Calculated properties

SnC3Si6 (space group Cm, no. 8)
functional: DFT (r2SCAN)
remark: doubtful: the cell and its end members may not have kept one structure
E_mix (ref. Sn2Si3 and C2Si3, both Cm): -122.2 meV atom⁻¹

Sn3CSi6 (space group Cm, no. 8)
functional: DFT-PBEsol
remark: doubtful: the cell and its end members may not have kept one structure
E_mix (ref. Sn2Si3 and C2Si3, both Cm): 33.25 meV atom⁻¹